Simulation summary

When elemental magnesium (P63/mmc) is calculated with DFT-r2SCAN, the E_f is 0.1 eV per atom.
We ran r2SCAN+rVV10 on the (111) facet of Ba1 In2 Te4 (P4/nbm) and found that its specific surface energy is 0.4 J/m2.
We ran BEEF-vdW, with faces that PET-OMat relaxed and DFT didn't on 2H-YCuO2 (P63/mmc) and found that its formation energy of a 5 nm nanoparticle (slabs relaxed with an MLIP only) is -2.327 eV per atom.
When the (0001) surface of BiCdO2Cl (R-3m) is calculated with r2SCAN+rVV10, the specific surface energy is 0.1 J/m2.